Computed values

cesium copper zirconium telluride Cs2Cu2ZrTe4 [#21] | DFT (r2SCAN) | volume per atom 34.2 A^3/atom
Si3GeC2 [#36], +1% [100] uniaxial strain | hybrid DFT (HSE06) | first-shell C bond distance (max.) 1.944 Å | mean strain normal to the load axis -0.163 %
V5MnNi4 [P4/mmm] | DFT (r2SCAN) (remark: doubtful) | theoretical band-gap energy 0.00 eV
gallium niobium fluoride GaNbF8 [#65] | r²SCAN+D3(BJ) | heat of formation -3.06 eV per atom